DFT results

Q: What does HSE06 on r²SCAN geometries give for an O atom (bonded to 2 In and 1 Ga; 3.36 Å from the defect) at interstitial H (charge +1; as a hydroxyl; nearest metals Zn at 2.5 Å, In at 2.6 Å, Ga at 2.6 Å, In at 2.7 Å and In at 3.0 Å) in amorphous In-Ga-Zn-O (In:Ga:Zn = 4:1:1) (remark: such values missed their lab check; a learned potential made the glass)?
A: The nuclear quadrupole coupling constant C_Q of ¹⁷O is 5.00 MHz.

Task: estimate the rev-vdW-DF2 result for the reaction SiHBr2* → SiBr2* + H* on Si-terminated Mo3Si(110).
Answer: silicon-hydrogen distance in the activated complex (bond being broken) 2.59 angstrom, abs(ν_imag) at the TS, rigid slab 234 cm-1, Bader charge on the adsorbate in the transition state (net) -0.68 e and ZPE correction to E_a,fwd -0.07 eV

Q: What does LDA give for tetragonal P42/nmc HfO2 (film constrained in plane to the (111) net of the polar phase, biaxially strained by 0%, in its own energetically favored orientation) (remark: the same calculation in r2SCAN+rVV10 missed its lab check; functionals disagree widely)?
A: The mean static dielectric constant at fixed strain is 57.6, the static ε^S_33 in the film frame, fourfold axis at ~55° to the film normal is 62.5, the lowest principal static κ at fixed strain is 18.0, the intermediate principal low-frequency dielectric constant at constant strain, ionic plus electronic is 66.8 and the highest principal component of the static clamped-strain permittivity is 87.9.

Q: What does PBEsol ΔSCF on r²SCAN geometries give for N on O's site next to interstitial H in β-Ga2O3 (C2/m) (charge 0, on the O site with 3 Ga at 1.84 to 1.94 Å, atom: Ga with 3 O at 1.83 to 1.89 Å and 1 N at 1.88 Å, 1.9 Å from the defect) (remark: such values missed their lab check, which had only other elements)?
A: The ΔE_B(Ga 2p) relative to the same site in the perfect lattice is -0.18 eV and the Ga 2p BE shift referenced to the mean over Ga sites in the pristine host is -0.11 eV.

Q: What does RPBE//r²SCAN+rVV10 give for the etch step (*N)2(*NH)Si(OH) + HF(g) → (*N)2(*NH)SiF + H2O(g) (HF replacing OH) on β-Si3N4(0001) with a mixed termination of 6.0 NH2 nm⁻² and 6.0 NH nm⁻² (periodic slab with a lateral area of 1.50 nm²) (remark: r2SCAN+rVV10 missed its lab check on barriers)?
A: The activation barrier relative to the adsorbed reactants is 1.85 eV, the transition-state energy relative to the separated reactants is 1.41 eV and the reverse barrier height measured from the adsorbed product state is 1.86 eV.

Q: What does optB88-vdW//rev-vdW-DF2 give for adsorbed CH3CH(CH2)CH3 on the Al/Rh-terminated (110) surface of RhAl (simulation cell of 1.01 nm² in the surface plane) (remark: not checked against measurements; the surface itself rearranges; at best metastable in rev-vdW-DF2; a forced packing, past saturation)?
A: The average formation energy per adsorbate with respect to CH4 and H2 gases, 7.9 adsorbates/nm² is 4.77 eV.

Task: estimate the harmonic transition-state theory on r²SCAN+rVV10//rev-vdW-DF2 result for bond cleavage in MoO2Br* yielding MoO2* and Br* on the Mo/N-terminated (001) facet of β-phase Mo2N (remark: the same calculation in rev-vdW-DF2 missed its lab check on barriers; the barrier may be too low, as DFT didn't follow the whole path).
Answer: log10 k_f(200 °C) in s⁻¹ 5.9, log10 k_f(300 °C) in s⁻¹ 7.1, log10 k_f(400 °C) in s⁻¹ 7.9 and log10 of the reverse rate coefficient in s⁻¹ per surface site at 300 °C, for unit coverages of the reacting species 1.4

Task: estimate the HSE06 result for O on C's site next to a vacancy of Si in 4H-SiC (P63mc) (4H polytype, charge +1, spin 3/2, on the hexagonal site of C and the quasi-cubic site of Si, about Cs symmetry, nucleus: Si with 4 C at 1.84 to 1.89 Å, 1.84 Å from the atom with the most spin, mean of 3 alike) (remark: a state with opposed spins is lower; not HSE06's ground state; the isotropic part lacks core polarization).
Answer: ²⁹Si principal hyperfine coupling constant (smallest in magnitude) 11.1 MHz, ²⁹Si hyperfine parameter A_2 (principal values ordered by magnitude) 11.2 MHz and largest-magnitude principal value of the ²⁹Si hyperfine tensor 11.5 MHz

Task: estimate the LAK on r²SCAN geometries result for a Zn atom (bonded to 4 O; 3.64 Å from the defect) at an O vacancy holding one H (charge -1; as H on metal; the missing O was bonded to 4 Zn; nearest metals Zn at 1.3 Å, Zn at 1.7 Å, Zn at 1.7 Å, Zn at 2.8 Å and In at 3.3 Å) in In-Zn-O in the amorphous phase (In:Zn at. ratio 1:3) (remark: such values missed their lab check; a learned potential made the glass; it may ionize in a larger cell; metals trap two of the electrons, and in HSE06 such forms are almost never as stable as charge +1; includes a lasting rearrangement of the glass).
Answer: ⁶⁷Zn quadrupolar coupling constant C_Q 28.5 MHz

Q: What does B2GP-PLYP-D3(BJ)//ωB97X-D3(BJ) give for gaseous HfCp⁺ (singlet, cation of: (cyclopentadienyl)hafnium) (remark: a ground state's spin is unsure)?
A: The S–T gap E_triplet − E_singlet (without ZPVE) is 0.03 eV.

Task: estimate the PBEsol result for Ti2Ag (I4/mmm, No. 139).
Answer: cell length a 2.893 angstrom and lattice constant c 11.898 angstrom
In the lab, Ti2Ag (I4/mmm) shows a = 2.96, c = 11.85 Å (MoSi2 type (C11b), converted to the accepted unit cell).

Q: What does ωB97M-V//ωB97X-D3(BJ) give for gaseous WMe4 (name: tetramethyltungsten) (remark: the singlet is spin-contaminated, so the true gap is probably about twice this)?
A: The electronic energy difference (singlet minus triplet) is 0.36 eV.